Calculated properties

Q: What does r2SCAN give for tetragonal Co2CuPdPt4 (P4mm)?
A: The magnetic moment on the palladium atom is 0.17 μB and the magnetic moment on the copper atom is 0.05 μB.